Simulation summary

Calculations on Ca3SnO (P4/mmm) with MACE-MPA-0 (machine-learned potential) yield an E_form of -1.69 eV atom⁻¹.

With PET-MAD-S 1.6 (machine-learned potential), we obtain for Pt2AuGa2 (P4/mbm) an E_form of -0.51 eV atom⁻¹.

Calculations on AgNiPd3Sn (R3m) with PBEsol yield an E_form of -0.07 eV atom⁻¹.

With LDA, we obtain for A15 V3Pd (Pm-3n) (remark: doubtful: it includes the strain energy of another functional's geometry) an E_form of -0.15 eV atom⁻¹.

With r2SCAN, we obtain for Au3TaS4 (P-43m) an E_form of -0.40 eV atom⁻¹.

Calculations on RhCu2Al3 (P4/mmm) with PBEsol yield an E_form of -0.50 eV atom⁻¹.

With r2SCAN, we obtain for K2MnI3Cl3 (Fmm2) an E_form of -1.41 eV atom⁻¹.

With r2SCAN+rVV10, we obtain for CrB-type MnB an E_form of -0.51 eV atom⁻¹. As measured, MnB (Pnma) has a formation enthalpy of -75.3 kJ/mol, or -0.39 eV/atom (298 K).

With HSE06, we obtain for Ca3Zn2Ge4 (C2/m) (remark: doubtful: it includes the strain energy of another functional's geometry) an E_form of -0.50 eV atom⁻¹.

Calculations on Mg3CdTe4 (Pm-3m) with PET-OMat-S (machine-learned potential) yield an E_form of -0.67 eV atom⁻¹.

With PET-OMat-S (machine-learned potential), we obtain for Cu2CdGeSeTe3 (Cm) an E_form of -0.22 eV atom⁻¹.

With AM05, we obtain for Ba2SiSe3S2 (Cm) (remark: doubtful: it includes the strain energy of another functional's geometry) an E_form of -1.24 eV atom⁻¹.